First-principles data

Within PET-OMat-S (machine-learned potential), IrCo3Ni in Imm2 ((010) biaxial strain, ε = -1%) is found to have an energy relative to the unstrained cell of 1.867 meV/atom and a mean in-plane stress, positive in tension of -2.624 GPa.